DFT results

According to SevenNet-0 (machine-learned potential), Al9NbTa2 (C2/m) has a ΔH_f of -0.4 eV atom⁻¹.
According to PBEsol, a TiSiO4(100) slab (Cmmm) (12.6 Å slab) has a VBM depth below vacuum of 7.6 eV.